First-principles data

1. gamma-silicon nitride (space group Fd-3m): r2SCAN lowest optical-branch frequency at the BZ center (negative for an imaginary mode) 319.6 cm⁻¹, mean electronic dielectric constant ε<sub>∞</sub> 4.904 [experiment: Si3N4 (amorphous): electronic permittivity = 4.2]
2. CuPb<sub>2</sub>Tl<sub>2</sub>O<sub>6</sub> (space group I4/mmm): PBEsol (remark: doubtful: it includes the strain energy of another functional's geometry) E<sub>f</sub> -0.8 eV atom⁻¹